| Crystal | Space group | System | Method | Remark | Result |
|---|---|---|---|---|---|
| Si0.5Ge0.5(100)-(2×1), with one H on each dimer atom | - | band of the Ge-H stretch of GeH bonded to Ge and two Si (one mode per cell) at the reacting site before the step Si-H* + Hf(NMe2)4 → Si-Hf(NMe2)3* + HNMe2, 1.2 nm² cell | DFT-PBEsol | not checked against measurements; one random arrangement of the alloy; rough, from few k-points | total in-plane IR intensity per cell (both components added) 28 km/mol |
| aluminum-doped SiGe (F-43m) with a dopant concentration of 2.2×10²⁰ atoms/cm³ (0.926% of the silicon replaced) | - | ordered alloy phase, periodic dopants in the neutral charge state, undoped r2SCAN lattice vectors, spin-orbit effects omitted | DFT (r2SCAN) | not checked against measurements | ratio of doped to pristine band group velocity at the Fermi level, with supercell folding corrected for 0.99; spectral weight of the band crossing EF after unfolding 94 %; relative Al weight in the band's Fermi-surface states 1.0 %; pre-doping band weight on the replaced atom at EF 0.4 % |
| low-density amorphous InGaZnO4 (5.53 g/cm³) | - | O atom (bonded to 2 Ga and 1 Zn; 2.94 Å from the defect) at interstitial H (charge -1; as a hydroxyl; nearest metals Zn at 2.4 Å, Zn at 2.4 Å, Ga at 2.5 Å, In at 2.9 Å and Ga at 2.9 Å) | DFT (r2SCAN) | not checked against measurements; a learned potential made the glass; metals trap two of the electrons, and in HSE06 such forms are almost never as stable as charge +1; includes a lasting rearrangement of the glass; without the cell's charged background, about 0.2 eV higher per unit of positive charge; with the core hole its sign may differ | O 1s XPS binding energy shift (initial-state approximation) referenced to the mean of all O sites in the defect-free film 0.05 eV; ΔEB(O 1s, initial state) with respect to the same site in the defect-free cell 0.06 eV |
| a bilayer of α-In2Se3 (fourfold side down) on α-In2Se3 (fourfold side up) in AcBbA BcCaB stacking | - | sites lettered from the bottom, anions in capitals | rev-vdW-DF2 | not checked against measurements; a layer's own planes slip at some shifts, so it may keep its form only by symmetry | VBM relative to the vacuum level above -6.474 eV; CBM energy referenced to the top-surface vacuum level -6.019 eV |
| the reaction WO2I2* → WO2I* + I* on W(110) | - | - | harmonic transition-state theory on optB88-vdW//rev-vdW-DF2 | the same calculation in rev-vdW-DF2 missed its lab check on barriers | log10 k_fwd (s⁻¹) at 200 °C 10.4; log10 k_fwd (s⁻¹) at 300 °C 10.8; log10 k_fwd (s⁻¹) at 400 °C 11.0; log₁₀(k_−1/s⁻¹), reverse step, per site with θ = 1 for each reacting adsorbate, T = 300 °C 10.5; log10 of the fraction of gas-phase collisions with the surface that lead to reaction at 300 °C 0.0 |
| amorphous In-Ga mixed oxide with a molar In-to-Ga ratio of 1:5 | - | Ga atom (neighbours O at 1.84, 1.90, 1.91 and 2.18 Å; nearest metal Ga at 2.69 Å; 1.83 Å from the defect) with the most spin in its sphere at an O vacancy (charge +1; the missing O was bonded to 3 Ga; nearest metals Ga at 1.2 Å, Ga at 1.8 Å, Ga at 3.3 Å, Ga at 3.6 Å and Ga at 3.6 Å) | HSE06 on r²SCAN geometries | a learned potential made the glass; this form is never the stable one in HSE06 | spin-up minus spin-down s-electron count in the atomic PAW sphere 0.087 electrons; p-projected spin density integrated over the atomic PAW sphere 0.070 electrons; d spin density integrated over the atom's PAW sphere 0.011 electrons |
| surface-bound SiCl2 on (10-11)-oriented hexagonal MoSi2 with silicon termination | - | - | detailed balance with unit sticking on rev-vdW-DF2 | this method missed its lab check on binding energies; some starts fell apart, so it may be short-lived | log10(k_des/s⁻¹) at 200 °C -7.5; log10(k_des/s⁻¹) at 300 °C -3.3; log10(k_des/s⁻¹) at 400 °C -0.3 |
| amorphous 3:1:2 indium-gallium-zinc oxide | - | In atom (with a share of the trapped electrons; neighbours O at 2.15, 2.22 and 2.49 Å; nearest metal Zn at 2.96 Å; 3.93 Å from the defect) at interstitial H (charge -1; as a hydroxyl; nearest metals Zn at 2.4 Å, Zn at 2.4 Å, Zn at 2.6 Å, In at 2.6 Å and In at 2.7 Å) | DFT (r2SCAN) | such values missed their lab check, which had only other elements; a learned potential made the glass; it may ionize in a larger cell; metals trap two of the electrons, and in HSE06 such forms are almost never as stable as charge +1 | nuclear quadrupole interaction constant C_Q(¹¹⁵In) -371 MHz; asymmetry parameter of the nuclear quadrupole interaction 0.64 |
| gas-phase reaction SnH2F2 → SnHF2 + H | - | - | r²SCAN-D4//PBE0-D3(BJ) | - | bond dissociation enthalpy, ΔH_298 290.7 kJ mol⁻¹ |
| gaseous CuCl(C2Me2) | - | name: (2-butyne)chlorocopper | ωB97M-V//ωB97X-D3(BJ) | - | E(cation//cation) − E(cation//neutral) -0.05 eV |
| gas-phase reaction Si(NHtBu)(OMe)3 → Si(NH2)(OMe)3 + Me2C=CH2 | - | - | transition-state theory on PBE0-D3(BJ) | not checked against measurements | common logarithm of the unimolecular rate coefficient in the high-pressure limit (s⁻¹), 200 °C -18.0; common logarithm of the unimolecular rate coefficient in the high-pressure limit (s⁻¹), 300 °C -12.4; common logarithm of the unimolecular rate coefficient in the high-pressure limit (s⁻¹), 400 °C -8.5 |
| oxygen vacancy in amorphous indium–gallium–zinc oxide (In:Ga:Zn atomic ratio 5:1:6) | - | average of (2 In, 1 Ga, 1 Zn)-coordinated O sites | DFT (r2SCAN) | a learned potential made the glass; not checked against measurements | ΔE relative to the O-site average, q = +2 0.05 eV |
| gaseous Mo(OMe)3 | - | name: trimethoxomolybdenum | ωB97M-V//ωB97X-D3(BJ) | a ground state's spin is unsure | E(cation//cation) − E(cation//neutral) -1.39 eV |
| free-standing (-101) slab of monoclinic (P21/c) Hf0.5Zr0.5O2 with 8 cation layers | - | Hf/Zr/Hf/Zr plane sequence, 2 O replaced per side per 35 Å² cell, with 2 F for every O removed | r²SCAN on r²SCAN+rVV10 geometries | not checked against measurements | surface formation energy (mean of both faces, relative to the crystal and free HF and H2O at 0 K) -0.56 J/m2; E − E_ref (ref.: bulk monoclinic P21/c with isolated HF and H2O at 0 K) -152.7 meV per cation; substitution energy per O replaced with 2 F, relative to the clean slab, with HF as reactant and H2O as by-product (negative if exothermic) -2.281 eV; magnitude of the vacuum-level offset between the two faces 0.00 eV |
| O-vacancy defect near the interface of an amorphous Al2O3 film on amorphous InGaZn4O7 | - | 6.7 Å into the amorphous InGaZn4O7 from interface 2, total charge +1, reaction: H in the O vacancy → the vacancy + H on a nearby anion | HISS | one path at one site in one model; not checked against measurements | ETS − EIS 1.75 eV |
| atomic F adsorbed on bare monoclinic ZrO2(001) | - | coverage of 0.93 nm⁻² | rev-vdW-DF2//r²SCAN+rVV10 | not checked against measurements; the surface is metastable, as it has a lower form; a bond of the surface opens | binding energy to the surface (negative if bound) -3.63 eV; adsorption energy per half F2 molecule consumed, free F2 as reference -2.45 eV |
| gas-phase dissociation pyrrolidine → NC4H8 + H | - | - | r²SCAN-D4//ωB97X-D3(BJ) | not checked against measurements | bond dissociation energy (BDE) at 0 K 3.58 eV |
| bare (0001)-oriented ruthenium surface | - | Cl atom (in Cl3W; bonded to W, and to Ru of the surface) of the adsorbed product of the step WCl4* → WCl3* + Cl* (earlier: WCl5 dissociates at its bond to Cl), surface coverage 0.99 nm⁻² | PBEsol ΔSCF on r²SCAN+rVV10 geometries | its lab check passed, but had no case like this; the product may have lower forms | BE(Cl 2p3/2) relative to the Fermi edge with single-line experimental calibration 199.02 eV |
| Ag (elemental silver) | Fm-3m | free-standing wire, 0.47 nm across and running along [111],, 7-atom repeat unit | DFT (r2SCAN) | this method missed its lab check on elements' work functions; magnetic here, unlike the bulk, perhaps spuriously | workfunction ϕ 4.46 eV |
| isolated P adatom on the bare InP(110) surface | - | - | transition-state theory on rev-vdW-DF2 with r²SCAN+rVV10's prefactor | the same calculation in r2SCAN+rVV10 missed its lab check on barriers | jump rate per path along the easiest diffusion direction at 25 °C 14000 s⁻¹; jump rate per path along the easiest diffusion direction at 100 °C 820000 s⁻¹; jump rate per path along the easiest diffusion direction at 250 °C 8.4e+07 s⁻¹; jump rate per path along the easiest diffusion direction at 400 °C 1.1e+09 s⁻¹ |
| O vacancy with 2 added H atoms near the amorphous Al2O3/amorphous InGaZnO4 interface | - | in the amorphous Al2O3, 1.4 Å away from interface 2 | hybrid DFT (HSE06) | one site in one model | net spin moment of the cell at charge +2 0.00 μB |
| β-trisilicon tetranitride | P6_3/m | As substituting for Si, charge -2, spin 1/2, about C1 symmetry, nucleus: As with 2 N at 1.88 to 1.91 Å, part of the defect and with the most spin | DD-PBE0 on HSE06 geometries | this charge is never the stable one; the sign means little, as η is near 1 | eQV_zz/h at the ⁷⁵As nucleus 176 MHz |
| aqueous cleavage of the Si-O bond of SiF3-OSi(CH3)3 (a cluster model of a silylated oxide or low-k film) by HF | - | 3 additional explicit water molecules, 1 M etchant, associative mechanism | ωB97M-V/C-PCM//B3LYP-D4 | this method missed its lab check; the change with temperature is unreliable | base-10 logarithm of the per-bond Eyring rate in s⁻¹ at 80 °C and an etchant concentration of 1 mol L⁻¹ 2.0 |
| gaseous TiH2F | - | name: fluorodihydridotitanium | ωB97M-V//ωB97X-D3(BJ) | - | Ti(3d) character of the attached electron's orbital at the anion's equilibrium geometry 78 %; Ti(4s) character of the attached electron's orbital at the anion's equilibrium geometry 18 %; RMS radius of the excess-electron orbital in the relaxed anion 1.4 angstrom |
| TiN(001)/amorphous ZrO2/TiN(001) with an excess of 5.2 O atoms nm⁻² | - | Ti atom (bonded to 3 O at 1.92 to 2.08 Å and 4 N at 2.24 to 2.37 Å; bonded to the added O; 0.6 Å outside the electrode's outer plane) at interstitial O (1.7 Å into the amorphous ZrO2 from the electrode's outer plane) in a stack | DFT (r2SCAN) | one small model of the interface; includes a wider rearrangement of the stack; atoms move off their sites | ground-state Bader charge of Ti 2.15 e |
| chromium–bismuth neutral-atom pair in isolation | - | lowest state found, referenced to the free atoms | scalar-relativistic PBE0 | not checked against measurements | pair interaction energy at an interatomic distance of 0.7 Å 799.6 eV; pair interaction energy at an interatomic distance of 0.8 Å 480.8 eV; pair interaction energy at an interatomic distance of 0.9 Å 304.4 eV; pair interaction energy at an interatomic distance of 1 Å 199.8 eV |
| the reactant complex of the gas-phase ligand exchange AlH(CH3)2 + AlCl3 → AlH(CH3)Cl + Al(CH3)Cl2 | - | singlet | ωB97M-V//ωB97X-D3(BJ) | not checked against measurements | enthalpy change from the free reactants at 298 K -144.9 kJ mol⁻¹ |
| gaseous OsBr | - | name: osmium monobromide | ωB97X-D3(BJ) | - | zero-point energy correction 0.018 eV; harmonic frequency ωe 289 cm⁻¹ |
| Si(001) 2×1 surface, H-terminated away from the reaction site, with one As atom immediately beneath the site | - | reaction SiH2Cl2(g) → SiH2Cl* + Cl* (dissociative adsorption) at the two atoms of one dimer (bare Si and bare Si), cell cross-section 2.36 nm² parallel to the surface | transition-state theory on HSE06-D3(BJ)//r²SCAN+rVV10 | r2SCAN+rVV10 missed its lab check on barriers; a barrierless path may exist | log10 of the surface reaction rate constant in s⁻¹, starting from the adsorbed state, at 800 °C 10.4; log10 of the surface reaction rate constant in s⁻¹, starting from the adsorbed state, at 1000 °C 10.6 |
| beta-gallia | C2/m | Fe substituting for Ga, charge 0, spin 5/2, on the Ga site with 6 O at a mean 2.00 Å, about Cs symmetry, nucleus: Ga with 4 O at 1.83 to 1.86 Å, 3.3 Å from the atom with the most spin, mean of 2 alike | PBEsol on HSE06 geometries | - | ⁶⁹Ga quadrupole coupling constant 14.1 MHz; net spin within the atom's Voronoi cell 0.009 electrons |
| bare Ru(0001) as against amorphous SiO2 with 4.1 × 10¹⁴ OH/cm² | - | initial uptake of bis(cyclopentadienyl)ruthenium after the inhibitor 3-hexyne (100 Pa; a layer with a one-molecule gap in each cell wherever it stays), partial pressure of the precursor: 10 Pa | transition-state theory on rev-vdW-DF2//r²SCAN+rVV10 (no better than guessing on published processes) | this method missed its lab check on sticking probabilities; first steps on ideal surfaces, not a film's selectivity; one patch of a glass that a learned potential made; the slab has a lower form; this approach missed its lab check on selectivity; uptake on Ru(0001) is rough | orders of magnitude by which uptake on Ru(0001) is faster than on SiO2 at 150 °C 4.6; orders of magnitude by which uptake on Ru(0001) is faster than on SiO2 at 250 °C 2.8; orders of magnitude by which uptake on Ru(0001) is faster than on SiO2 at 350 °C 1.6 |
| wurtzite ZnO(10-10) (initially clean) at a coverage of 0.7 HBr/nm² | - | simulation cell with a 1.34 nm² cross-section parallel to the surface | r²SCAN+rVV10 | - | mean net atomic charge (Bader) before modification, surface Zn that gains 1 added Br neighbors 1.24 e; post-modification mean Bader charge of surface Zn bound to 1 added Br 1.25 e; initial mean bond distance to back-bonded O neighbours, intact bonds, for surface Zn that takes up 1 added Br 1.888 angstrom; dbb(Zn–O), mean over intact back bonds, after modification, surface Zn bonded to 1 added Br 1.970 angstrom |